Task: estimate the r²SCAN result for zinc- and germanium-codoped wurtzite GaN, with 25% and 25% of cation sites occupied, respectively (zero stress, one Ga24Zn12Ge12N48 SQS supercell, coherent switching path through the planar layered-hexagonal structure) (remark: not checked against measurements).
Answer: energy barrier for polarization reversal 463.7 meV per formula unit, energy offset of the reversed-polarization state from the starting state, without dopant migration 9.3 meV per formula unit and spontaneous polarization P_s (half the switched charge along c) 133.8 μC cm⁻²

Q: What does PBE0-D3(BJ)/SMD//B3LYP-D4 give for the aqueous cleavage of the Si-N bond of Si(OH)3-NHSi(NH2)3 (a cluster model of silicon nitride) by water (3 further explicit waters, in pure water, associative path) (remark: this method missed its lab check)?
A: The Gibbs free energy of the reactant complex relative to the separated reactants at 25 °C is -4.0 kJ mol⁻¹, the Gibbs free energy difference ΔG at 25 °C of transition state 1 (Si-O formation accompanied by H transfer) with respect to the sum of the isolated reactants is 61.9 kJ mol⁻¹, the relative Gibbs energy of intermediate 1 (adduct, 25 °C, separated reactants = 0) is 41.4 kJ mol⁻¹, the TS2 free energy referenced to the free reactants (H-transfer step, T = 25 °C) is 70.8 kJ mol⁻¹, the free energy of intermediate 2 (an adduct) with respect to the isolated reactants at 25 °C is 21.4 kJ mol⁻¹ and the Gibbs free energy of TS3 (Si-N bond cleavage) relative to the separated reactants at 25 °C is 23.8 kJ mol⁻¹.

Q: What does r2SCAN+rVV10 give for the etch step (*O)3SiCl + H2O(g) → (*O)2SiCl(OH) + *OH (H2O breaking the Si-O back bond) on α-cristobalite SiO2(101) with 4.9 single silanols per nm² (1.63 nm² cell) (remark: this method missed its lab check on barriers; a higher saddle may lie on the way)?
A: The E(TS) − E(adsorbed reactants) is 1.78 eV.

Q: What does HSE06 on r2SCAN geometries give for an In atom (bonded to 5 O; 3.33 Å from the defect) at an O vacancy (charge +2; the missing O was bonded to 3 In; nearest metals In at 2.0 Å, In at 2.3 Å, Zn at 3.3 Å, In at 3.3 Å and In at 3.6 Å) in amorphous In-Zn oxide (In:Zn = 2:1) (remark: such values missed their lab check, which had only other elements; a learned potential made the glass; the structure isn't a minimum in HSE06; includes a lasting rearrangement of the glass)?
A: The QCC C_Q for In-115 is -216 MHz.

Q: What does HSE06 on r2SCAN geometries give for an O atom (bonded to 1 In and 3 Zn; 3.41 Å from the defect) at interstitial H (charge -1; as a hydroxyl; nearest metals Zn at 2.5 Å, Zn at 2.6 Å, Zn at 2.7 Å, Zn at 2.7 Å and Zn at 2.8 Å) in amorphous In-Zn oxide (In:Zn = 1:3) (remark: such values missed their lab check; a learned potential made the glass; it may ionize in a larger cell; metals trap two of the electrons, and in HSE06 such forms are almost never as stable as charge +1; includes a lasting rearrangement of the glass; the sign means little, as η is near 1)?
A: The ¹⁷O QCC (C_Q) is -1.83 MHz.

Q: What does DD-r2SCAN give for the Mg(Al)-Mg(Al) associate in theta-alumina (global-minimum configuration found for each charge state) (remark: not checked against measurements)?
A: The trace of the relaxation volume tensor for q = +1, E_F at the VBM is 13.4 Å³ and the relaxation volume in charge state +1 with the Fermi level at the conduction band minimum is 20.6 Å³.

Q: What does r2SCAN on HSE06 geometries give for S(Si) in 4H-silicon carbide (No. 186) (4H polytype, charge -1, spin 1/2, on the quasi-cubic site of Si, about Cs symmetry, nucleus: C with 4 Si at 1.88 to 1.90 Å, 5.39 Å from the atom with the most spin, mean of 2 alike) (remark: in a test radical the isotropic part was over 25% off the all-electron value)?
A: The isotropic HFCC for ¹³C is 10.8 MHz and the anisotropic ¹³C HFC A_aniso (A∥ = A_iso + 2A_aniso) is 0.74 MHz.

Task: estimate the r²SCAN result for germanium on the gallium sublattice at the As-core 30° Shockley partial dislocation in cubic gallium arsenide (GaAs) (No. 216) (Burgers vector 1/6⟨112⟩, line along ⟨110⟩, glide plane (111), core structure: glide set, with its core atoms paired along the line, one defect per 16.0 Å of line) (remark: not checked against measurements; includes the potential of a charged line, which depends on the cell).
Answer: (+1/-1) transition level above the bulk valence band maximum for the defect at the dislocation core 0.42 eV

Task: estimate the r2SCAN+rVV10 result for the reaction Ga(CH3)2* → GaCH3* + CH3* (decomposition of an adsorbed fragment; the group's CH3 moves to a surface In atom that is bonded to its site, and its Ga atom bonds to a surface As atom that is two bonds from its site) at two bonded surface atoms (In-CH3 and As-Ga(CH3)2) on otherwise clean InAs(110) (1.57 nm² cell).
Answer: ZPVE correction to the activation barrier -0.02 eV and change in zero-point energy on reaction 0.00 eV

Q: What does RPBE on rescaled r2SCAN geometries give for an additional H atom in a-Ta4N (mean over sampled cells, zero-point vibrations neglected) (remark: not checked against measurements; for H in metallic glasses such barriers are mostly above the measured ones; a learned potential made the glass)?
A: The permeation activation energy (per atom, referenced to gas-phase H2) is 0.27 eV and the diffusion energy barrier is 0.63 eV.

Q: What does r2SCAN-D4/SMD//B3LYP-D4 give for solution-phase (water) cleavage of Ge-H in cluster GeH(SiH3)2-H representing SiGe, by H2O aided by NH3 (reactants plus 3 explicit H2O, etchant conc. 1 M, direct non-adduct route) (remark: this method missed its lab check; ωB97M-V's barriers for Ge and SiGe are far above those from measured etch rates)?
A: The Gibbs energy of activation at 25 °C taken as the largest increase from the reactants or any preceding minimum is 127.0 kJ mol⁻¹ and the per-bond log10 TST rate (rate in s⁻¹) for 1 M etchant at T = 25 °C is -9.4.

Task: estimate the transition-state theory on PBEsol result for a Ge adatom on W(211) (remark: the same calculation in r2SCAN+rVV10 missed its lab check on barriers).
Answer: hopping rate per path in the easiest direction at 25 °C 35000 s⁻¹, hopping rate per path in the easiest direction at 100 °C 1.4e+06 s⁻¹, hopping rate per path in the easiest direction at 250 °C 8.7e+07 s⁻¹ and hopping rate per path in the easiest direction at 400 °C 8.7e+08 s⁻¹

Task: estimate the rev-vdW-DF2 result for an ordered monolayer of the phosphonic acid C4H11O3P (R-PO(OH)2 → RPO3H* + ½ H2, R = butyl) on pristine Ru(10-10) (remark: not checked against measurements; a small difference, which magnifies errors).
Answer: differential reaction energy per molecule from 3.49 to 4.36 molecules/nm² (negative = favorable) -2.9 eV

Task: estimate the r²SCAN result for a Ga atom (bonded to 4 O; 3.09 Å from the defect) at an O vacancy (charge +2; the missing O was bonded to 3 Ga; nearest metals Ga at 2.2 Å, Ga at 2.4 Å, Ga at 2.5 Å, Ga at 2.5 Å and Ga at 2.8 Å) in amorphous Ga-Zn-O with Ga:Zn = 5:1 (remark: such values missed their lab check; a learned potential made the glass; includes a lasting rearrangement of the glass).
Answer: ⁷¹Ga C_Q 13.9 MHz and quadrupolar asymmetry parameter η_Q 0.53

Q: What does PBEsol on HSE06 geometries give for the La(Zr)-La(Zr) associate in zircon (ZrSiO4) (charge +2, spin 2, about C2 symmetry, nucleus: La with 8 O at 2.30 to 2.73 Å, part of the defect, 4.85 Å from the atom with the most spin, mean of 2 alike) (remark: the defect's images may have set the spin's place)?
A: The net spin within the atom's Voronoi cell is 0.016 electrons.

Task: estimate the PBEsol on HSE06 geometries result for Si(B) in c-boron nitride (charge 0, spin 1/2, about C3v symmetry, nucleus: N with 3 B at 1.58 Å and 1 Si at 1.69 Å, 1.69 Å from the atom with the most spin) (remark: this charge is never the stable one; the cell is far too small for this state).
Answer: a_iso(¹⁴N) 23.8 MHz, ¹⁴N anisotropic hyperfine constant b (A∥ = a + 2b) 0.05 MHz, C_Q(¹⁴N) -0.65 MHz and net spin within the atom's Voronoi cell 0.008 electrons

Task: estimate the r2SCAN with HSE06 band edges + a polaron self-interaction correction result for Sr(Zn) in tetragonal zinc orthostannate (Zn2SnO4) (No. 91) (Wyckoff 4c, CN = 4 (O), d_avg = 1.99 Å, growth conditions minimizing the formation energy, with μ_Sr − μ_Sr(element) = -5.67 eV and μ_Zn − μ_Zn(element) = -2.18 eV) (remark: not converged with the cell's size; not checked against measurements).
Answer: formation energy at the VBM for charge state +1 0.62 eV

Task: estimate the ωB97M-V/SMD//B3LYP-D4 result for the aqueous cleavage of the In-O bond of InF2(H2O)-OIn(OH)2(H2O) (a cluster model of In2O3) by HF2⁻ (3 further explicit waters, etchant at 1 mol/L, a path on which the metal first binds the new group) (remark: this method missed its lab check; the change with temperature is unreliable; the metal has fewer neighbors than in many solids, so may react far more easily than its film; the metal may hold too few waters; ωB97M-V's barriers on metals are below measured ones; forms with a further bridge, which can be much lower, were left out).
Answer: Gibbs energy of activation at 80 °C taken as the largest increase from the reactants or any preceding minimum 44.4 kJ mol⁻¹ and per-bond log10 TST rate (rate in s⁻¹) for 1 M etchant at T = 80 °C 6.3

Q: What does PBEsol (partly with r2SCAN force constants) + T-matrix and Boltzmann transport give for Pd(i) in diamond cubic silicon (No. 227) (N_defect = 1E+20 cm-3, zero defect charge) (remark: the same calculation in r2SCAN missed its lab check; rough, as an atom is too loosely held to be harmonic)?
A: The κ_ph at T = 200 K is 66.1 W/(m K), the κ_ph at T = 400 K is 41.9 W/(m K) and the κ_ph at T = 600 K is 31.0 W/(m K).

Q: What does rev-vdW-DF2 give for H2 adsorbed on Si-terminated Mo3Si(110) precovered with 17.7 H per nm² (1.35 nm² cell) (remark: an adsorbed state may be short-lived; the search may have missed a lower arrangement of the layer)?
A: The net Bader charge of the adsorbate is -0.06 e, the Δφ on adsorption is -0.12 eV and the maximum harmonic vibrational wavenumber of the adsorbate is 2862 cm-1.

Q: What does r2SCAN on r2SCAN+rVV10 geometries give for an isolated slab with 6 metal-atom layers built from bulk P21/c ZrO2 in the (001) orientation (bare 2×1 supercell of 54 Å² with 1 Ti substituting for Zr, dopants in cation layer 2 from the surface) (remark: not checked against measurements)?
A: The solution energy relative to rutile TiO2 and monoclinic ZrO2 is 0.024 eV per Ti and the change in vacuum-level discontinuity on dopant incorporation (surface near the dopants minus remote surface) is 0.03 eV.

Task: estimate the GGA-PBEsol result for Cu substituting for Co at the symmetric Σ3 [1-10] tilt grain boundary with (112) boundary plane in fluorite CoSi2 (1 solute atom per 1.04 nm²) (remark: not checked against measurements; the fracture surfaces are metastable).
Answer: Δ(2γ_int) per solute atom in the Rice-Wang model, solute at its most stable site on either fracture surface (negative = embrittling) -1.23 eV

Task: estimate the r²SCAN result for a Zn atom (bonded to 4 O; 2.36 Å from the defect) at interstitial H (charge -1; as H on metal; nearest metals Zn at 1.6 Å, In at 2.2 Å, Zn at 2.4 Å, Zn at 3.1 Å and In at 3.3 Å) in amorphous In-Zn-O with In:Zn = 1:2 (remark: such values missed their lab check; a learned potential made the glass; usually not the lowest form at this charge).
Answer: ⁶⁷Zn NQCC (C_Q) 18.3 MHz and quadrupolar asymmetry parameter η_Q 0.75

Q: What does HISS give for a single Si vacancy in the near-interface region of Si4O5N2 on (001)-oriented Si (2.1 Å on the Si side of interface 1, site bonded to 4 Si atoms) (remark: one site in one model; one charge is only metastable; the same calculation in HSE06 missed its lab check)?
A: The E_t − E_v (+2/+1), Si is -0.05 eV and the E_t − E_v (-1/-2), Si is 1.84 eV.

Q: What does rev-vdW-DF2 with HSE06 band edges give for K(i) in rhombohedral Bi3SbTe6 (No. 166) (ordered alloy, elemental reference states for all atomic chemical potentials) (remark: a lower state may be missing; not converged with the cell's size; not checked against measurements)?
A: The defect formation energy E^f for a mid-gap Fermi level is -0.48 eV and the most stable charge state with the Fermi level at midgap is 1 e.

Task: estimate the DFT-LDA result for a MoSi2N4 homobilayer, layers parallel, sliding from AbBcBbA BcCaCcB into AbBcBbA CaAbAaC stacking (under a normal load of 8 GPa, stacking sequence read from the bottom, uppercase = anion) (remark: the same calculation in r2SCAN+rVV10 missed its lab check).
Answer: shear DW width (FK model) 3.94 nm

Task: estimate the r2SCAN+rVV10 result for the reaction Ga* + 3 F* + C2H6(g) → Ga vacancy + GaF2(C2H5)(g) + HF(g) at a top Ga atom (originally bonded to 5 F) on amorphous GaF3 (1.39 nm^2 surface supercell) (remark: this method missed its lab check on which materials etch; one site of one small amorphous model).
Answer: overall reaction energy, normalized per atom removed 3.69 eV

Q: What does HSE06 ΔSCF on r2SCAN+rVV10 geometries give for a surface O atom (bonded to H and Zn, and to Zn of the adsorbate; donating an H bond to O; 0.7 Å above the adsorbate-free surface's top heavy atom) beside the adsorbed product of the step O-ZnMe* + H2O → O-Zn(OH)* + CH4 (earlier: ZnMe2 binds at O-H and loses Me as CH4) on hydroxylated w-ZnO(0001) with a bridging OH coverage of 5.6 nm⁻² (0.92 nm⁻² coverage) (remark: its lab check passed, but had no case like this; the slab has an unscreened polarization field; the slab's own field lowers the top's lines by roughly 0.2 eV against the substrate's; the product may have lower forms)?
A: The E_B(O 1s) (adsorbate-free surface E_vac = 0, calibrated to one experimental line) is 534.54 eV and the ΔBE(O 1s) vs. the substrate peak is 1.42 eV.

Task: estimate the r2SCAN with half a core hole result for an O atom (neighbours Zn at 1.92 Å (which has 4 O), Ga at 1.92 Å (5 O), In at 2.05 Å (6 O)) in In-Ga-Zn oxide (amorphous, 3:1:2 metal atomic ratio) (non-defective cell, melt-quench realization 5, spectrum broadened by 1 eV, photon energies calibrated using the experimental ZnO peak) (remark: not checked against measurements; a learned potential made the glass).
Answer: O K-edge σ_abs at peak 1 of 4 0.98 Mb, O K-edge XAS intensity at the top of peak 2 of 4 (as a cross section) 0.84 Mb, O K-edge XANES peak cross-section (peak 3 of 4) 0.91 Mb and O K-edge XAS intensity at the top of peak 4 of 4 (as a cross section) 0.40 Mb

Q: What does ωB97M-V/SMD//B3LYP-D4 give for the Si–H bond of SiH(GeH3)2–H, a SiGe cluster model, cleaved by OH⁻ with N(CH3)4⁺ in water (3 more waters included explicitly, 1 mol dm⁻³ etchant with its components already associated, proceeds associatively) (remark: this method missed its lab check; rough, as its top isn't a saddle)?
A: The Gibbs energy of activation at 25 °C taken as the largest increase from the reactants or any preceding minimum is 61.4 kJ mol⁻¹ and the log10 of the Eyring rate constant per bond (s⁻¹) at 25 °C and 1 M preassociated etchant is 2.0.

Q: What does RPBE give for the H(i)-Mo(W) associate in 2H-tungsten disulfide (No. 194) (2H structure with measured lattice constants, Cs-symmetric defect in charge state +1)?
A: The interatomic distance d_H–W from the defect H, averaged over 3 adjacent W atoms is 1.853 Å.

Task: estimate the optB88-vdW on rev-vdW-DF2 geometries result for an ordered monolayer of the carboxylic acid C12H24O2 (R-COOH → RCOO* + ½ H2, R = undecyl) on pristine Pt(111) (surface density 5 molecules per nm², 1 in each cell) (remark: not checked against measurements; noisy by about 0.05 eV).
Answer: φ (uncoated substrate) 5.99 eV